1. CoNbO4 in C2/m: r²SCAN calculated least direct gap 1.16 eV
2. ArW2Te4 in P-3m1: r2SCAN+rVV10 density 7.95 g/cm³, cohesive energy 3.90 eV/atom
3. IrTa3S6 (iridium tantalum sulfide) in P63/mcm, hexagonal, spin polarization neglected: r²SCAN bulk modulus 124 GPa
4. NaCrCl3 in C2/c: r2SCAN+U net magnetic moment 0.80 μB per atom